Simulation summary

Calculations on the (110) surface of MoW4Nb5 (space group P4/mmm) (thickness t = 4.5 Å) with DFT-HSE06 (remark: doubtful) yield a near-Fermi-level density of states (DOS, window half-width ≈ 0.2 eV) of 1.196 states/eV per atom.
With DFT-r2SCAN, we obtain for a neutral Sb antisite on the As site in Al2Ga2AsSb3 (space group Pmm2) (32-atom host supercell, chemical potentials taken from the elemental phases) a formation energy E_f of 0.5 eV.
Calculations on Bi substituting for Si in SiS2 (space group P21/c) (1-in-12 replacement) with TASK yield a net spin magnetic moment per cell of 1 Bohr magnetons and a max. atomic spin moment ms of 0.195 Bohr magnetons.
With DFT-r2SCAN, we obtain for the (101) surface of Ba3Cu2O6 (space group I4/mmm) (11.5 Å film) a near-Fermi-level density of states (DOS, window half-width ≈ 0.2 eV) of 0.655 states/eV per atom.
Calculations on Ga substituting for Al (next to 6 Al and 6 Zn) in Al3Zn2 (space group P-3m1) (1-in-21 replacement) with DFT-r2SCAN yield an a-axis length of 2.774 Å, a unit-cell parameter c of 11.64 Å, an average nearest-neighbor distance at the 12-coordinate dopant site of 2.801 Å and a relative variation of the volume per atom of 0.393 %.
Calculations on the (11-20) surface of SnInTi4C2 (space group P-6m2) (thickness t = 7.8 Å) with r²SCAN+SOC (remark: doubtful: it includes the strain energy of another functional's geometry) yield an E_surf of 2.2 J/m².
Calculations on Al2MoTi3 (space group Cmmm) with EAM (force field) yield a mean atomic volume of 18 A^3/atom.
With HISS, we obtain for the (010) surface of CuLa2Si2 (space group C2/m) (thickness t = 8.4 Å) an E_vac − EF of 3.1 eV.
Calculations on the (101) surface of Al5Cu4Ni (space group P4/mmm) (thickness t = 11.6 Å) with DFT-r2SCAN yield an E_vac − EF of 4.5 eV.
With DFT-r2SCAN, we obtain for Ga8CoTb2 (space group P4/mmm) (remark: not the ground state) a near-Fermi-level density of states (DOS, window half-width ≈ 0.4 eV) of 0.474 states/eV per atom, a degree of spin polarisation around EF of -34.08 % and a max. atomic spin moment ms of 6.023 Bohr magnetons.
With GW (G₀W₀@r²SCAN), we obtain for a neutral Al antisite on the Ga site (next to 4 N) in AlGa5N4P2 (space group R3) (supercell size: 24 atoms) a computed widest gap in the density of states around EF of 1.721 eV and a computed energy gap between occupied and unoccupied states of 1.721 eV.
Calculations on Sc substituting for Hf (site 3 of 3) in InHf5 (space group P4/mmm) (1-in-20 replacement) with DFT-PBEsol yield a near-Fermi-level density of states (DOS, window half-width ≈ 0.4 eV) of 1.059 states/eV per atom.